DFT results

According to AMSET without the carriers' screening of phonons (r2SCAN's bands fitted to HSE06's, with spin-orbit coupling), Cu2ZnSiSe2S2 (#5) has a Fröhlich scattering fraction for electrons in the impurity-free crystal at 600 K of 94 %, a thermoelectric power factor (PF) anisotropy ratio, best/worst axis, with electron doping optimised for the best axis (AMSET, T = 600 K) of 1.2, a maximum n-type power factor along the best axis at 600 K (AMSET) of 6.1 μW/(cm K²), an electrical conductivity σ calculated with AMSET for 10¹⁹ cm⁻³ electron doping at 600 K of 149 S/cm and a μe (n = 10¹⁹ cm⁻³, 600 K, AMSET) of 93 cm²/Vs.